First-principles data

CuIrPtRu [P4mm] / RPBE / V/N 14 Å3/atom
P2PtSe6Sn [C2], uniaxially strained by +1% along [001] / DFT (PBE) / electron effective mass m* 0.54 m0
AlTa [P4/mmm], uniaxially strained by -1% along [001] / DFT (PBEsol) / lattice parameter along the a axis 2.811 Å / c-axis lattice parameter 4.129 Å / calculated density 10.58 g/cm3 / average nearest-neighbor distance 2.811 Å / shortest Ta nearest-neighbour distance 2.811 Å / longest center-to-vertex distance in the Ta coordination polyhedron 2.866 Å
ordered Sn0.25Si0.75 [Pmma] / GFN1-xTB (tight binding) / V/N 24 Å3/atom